* 4H-SiC(0001), with one H on each top Si atom, after adsorbing 6.1 HCl per nm², periodic surface cell, 0.98 nm² in area: r2SCAN+rVV10 (remark: a rebuilt layer, which a real surface needn't reach; on the hexagonally stacked one of this polytype's two terraces; this method missed its lab check on level shifts) shift of the vacuum level from the unmodified surface (against the potential deep in the slab) 0.14 eV
* the reaction 1/2 [RhCl(CO)2]2(g) + 1/2 chd(g) → Rh(s) + 1/2 C6H6(g) + 2 CO(g) + HCl(g), chd: 1,3-cyclohexadiene: r2SCAN+rVV10//rev-vdW-DF2 (remark: this method missed its lab check, putting depositions too far uphill) electronic reaction energy 1.68 eV, reaction free energy with each gas at 1 bar (200 °C) -0.15 eV, reaction free energy with each gas at 1 bar (300 °C) -0.49 eV, reaction free energy with each gas at 1 bar (400 °C) -0.82 eV
* reaction Ru(EtCp)2* → Ru(cyclo[C(CHCH3)CHCHCHCH])(EtCp)* + H* on Ru(0001) precovered with 3.8 NH per nm², slab area 1.59 × 10⁻¹⁴ cm² per cell: optB88-vdW//rev-vdW-DF2 (remark: the same calculation in rev-vdW-DF2 missed its lab check on clean surfaces' barriers) activation barrier from the adsorbed reactant 0.77 eV, energy of the transition state less that on the clean surface, both relative to the gas 0.66 eV
* amorphous AlN, one N2 molecule, at one cell's lowest site, centred 2.49 Å from the nearest atom of the undisturbed glass, closest contact N to Al 2.07 Å: r2SCAN+rVV10 (remark: not checked against measurements; a learned potential made the glass; for the intact gas, which may also react with the glass; the gas is partly an ion, which semilocal DFT favours) solution energy (from the free gas, negative if bound) 1.45 eV, zero-point correction to the solution energy 0.07 eV
* gas-phase dissociative electron attachment e⁻ + GeH2(SMe2) → GeH(SMe2)⁻ (as loosely held pieces) + H: CCSD(T)//ωB97X-D3(BJ) (remark: not checked against measurements) thermochemical threshold energy at 0 K 2.45 eV
* RhAl (CsCl-type) (110) plane, no roughness or adsorbates, (1×1) surface cell: r2SCAN (remark: not checked against measurements) fraction of electrons reflected into another band 0.02
* cubic BN (space group F-43m), substitutional cobalt on the boron site, most stable geometry for each charge state: r2SCAN (remark: not checked against measurements) isotropic principal value of the elastic dipole (positive if it expands the crystal) (charge -1, Fermi level at the valence band top) 23.7 eV
* InGaZnO4 (amorphous), O vacancy (charge +1; the missing O was bonded to 1 In and 3 Zn; nearest metals Zn at 1.9 Å, Zn at 2.1 Å, In at 2.1 Å, Zn at 2.5 Å and Ga at 3.3 Å): HSE06 on r2SCAN geometries (remark: not checked against measurements; a learned potential made the glass; it may ionize in a larger cell; this form is never the stable one in HSE06) standard deviation of the whole ESR pattern from In, Ga and H hyperfine splittings 259.2 mT, standard deviation of the whole ESR pattern from In, Ga and H hyperfine splittings (without the nucleus that adds most) 23.0 mT, participation ratio of the spin (as a share of a cell of about 170 atoms) 0.059
* the reaction CFO* → CO* + F* on W(110): optB88-vdW//rev-vdW-DF2 (remark: not checked against measurements) reaction energy (each species adsorbed separately) -1.26 eV
* gas-phase reaction PMe2(NEtMe) → PMe2 + NEtMe: a collision-limit estimate on CCSD(T)//PBE0-D3(BJ) (remark: not checked against measurements) log10 of an upper bound on the high-pressure rate constant in s⁻¹ (200 °C) -12.1, log10 of an upper bound on the high-pressure rate constant in s⁻¹ (300 °C) -6.5, log10 of an upper bound on the high-pressure rate constant in s⁻¹ (400 °C) -2.6
* 5-atom Ir cluster on the β-Si3N4(10-10) surface terminated by 4.5 NH2 and 4.5 NH per nm², energetically preferred 3D or upright adsorption geometry: r2SCAN+rVV10 (remark: may include a change of the surface itself) shortest Ir-Ir distance within the cluster 2.33 Å, shortest distance to a surface N atom 2.16 Å, net Bader charge on the cluster -0.41 e, net Hirshfeld spin moment on the cluster 4.7 μB, adhesion energy against the free cluster frozen in this shape (positive if bound) 5.59 eV
* interstitial O in a stack of amorphous HfO2 and amorphous SiO2 between TiN(001) electrodes with 1.7 more O per nm², 2.0 Å from the electrode's outer plane at interface 1 (with the amorphous HfO2), 8.6×10¹³ per cm²: HSE06 (remark: one site in one model; the defect moves or rebonds away from this site) number of Bader electrons that the electrode gains from the defect -1.01, Bader charge of the O atom -1.36 e